Calculated properties

NiTa2O6 (space group P42/mnm), (001) surface, 18.0 Å film | HSEsol | electron affinity: 4.45 eV
orthorhombic ordered PbSe0.4Te0.6(100) slab (space group No. 71), d_slab = 6.7 Å | DFT (r2SCAN) (remark: doubtful: the cells may differ in a second way, such as a distortion that only some of them made, so their differences needn't come from the stated change) | electron affinity: 4.11 eV
orthorhombic Ba2MgBi2(110) slab (space group No. 36), d_slab = 19.2 Å | HSEsol | electron affinity: 2.15 eV
trigonal AlGeO3(11-20) slab (space group No. 162), d_slab = 7.3 Å | DFT (r2SCAN) | electron affinity: 4.60 eV
monoclinic PbSnSSe (space group No. 6), sheet, 2 ML | hybrid DFT (HSE06) (remark: doubtful) | electron affinity: 4.91 eV
monoclinic LiAlP2S6 (space group No. 15), sheet, 2 ML | HSEsol | electron affinity: 3.32 eV
orthorhombic Li2TlCl3(010) slab (space group No. 71), d_slab = 5.1 Å | DFT (LDA) | electron affinity: 2.86 eV
rhombohedral ordered InP0.75Sb0.25(11-20) slab (space group No. 160), d_slab = 6.4 Å | DFT-PBEsol | electron affinity: 4.62 eV
Be3N2 (beryllium nitride), (10-10) film, roughly 7 angstroms thick | hybrid DFT (HSE06) | electron affinity: 1.88 eV
tetragonal CaAl2Se4(100) slab (space group No. 97), d_slab = 7.4 Å | SCAN | electron affinity: 3.08 eV
SbS2, sheet | DFT (r2SCAN) | electron affinity: 3.31 eV
hexagonal Mg3BN3 (magnesium boron nitride) (space group No. 176), (0001) slab, d_slab = 6.7 Å | sX-LDA | electron affinity: 2.97 eV
cubic Sr2AuSb(110) slab (space group No. 225), d_slab = 13.7 Å | HISS+SOC | electron affinity: 2.82 eV
rhombohedral Sr2TeBr2 (space group No. 166), sheet, 3 ML | rVV10 | electron affinity: 3.21 eV
tetragonal TlCuSe (space group No. 129), sheet, 2 ML | r2SCAN+rVV10 | electron affinity: 2.73 eV
CaLaCuTe3 (space group P21/m), (010) surface, 6.4 Å film | DFT (LDA) | electron affinity: 4.00 eV
monoclinic HfZrSe3Te (space group No. 12), sheet, 1L | r2SCAN+D3(BJ) | electron affinity: 5.10 eV
orthorhombic Ba2MgAs2(100) slab (space group No. 36), d_slab = 4.5 Å | hybrid DFT (HSE06) | electron affinity: 1.29 eV
tetragonal Rb4HfTe4(110) slab (space group No. 121), d_slab = 5.2 Å | hybrid DFT (HSE06) | electron affinity: 1.82 eV
trigonal K2AgCoH6(11-20) slab (space group No. 164), d_slab = 11.2 Å | HISS | electron affinity: 1.52 eV
Sn2ZrF8 (space group C2/m), sheet, 2 layers | HISS | electron affinity: 1.67 eV
BaSrMgAs2 (space group Cmc21), (010) surface, 17.3 Å film | hybrid DFT (HSE06) | electron affinity: 1.58 eV
rhombohedral PbBi2Po4 (space group No. 166), sheet, 1L | r2SCAN+rVV10 | electron affinity: 4.33 eV
rhombohedral LiNbO2 (lithium niobite) (space group No. 160), (11-20) slab, d_slab = 10.1 Å | r2SCAN+D3(BJ) | electron affinity: 2.62 eV
trigonal TiP2O6F2 (space group No. 147), sheet, 2 ML | DFT (LDA) | electron affinity: 5.42 eV
RbCaCO3F (space group P-6m2), (11-20) surface, 10.2 Å film | DFT (r2SCAN) | electron affinity: 1.12 eV
tetragonal MgHg2Zn2Se5(100) slab (space group No. 119), d_slab = 8.3 Å | DFT-PBEsol | electron affinity: 4.38 eV
chalcopyrite ZnSnN2 (space group I-42d), (110) surface, 5.0 Å film | AM05 | electron affinity: 4.42 eV
monoclinic In3AlN3P(010) slab (space group No. 8), d_slab = 10.7 Å | hybrid DFT (HSE06) | electron affinity: 3.93 eV
triclinic LiCdBO3 (lithium cadmium borate) (space group No. 2), (110) slab, d_slab = 13.1 Å | HSEsol | electron affinity: 2.29 eV
half-Heusler NaCdAs(110) slab, d_slab = 13.8 Å | DFT (r2SCAN) | electron affinity: 3.31 eV
PbSnSe2 (space group P4/nmm), (100) surface, 8.5 Å film | DFT-PBEsol | electron affinity: 3.75 eV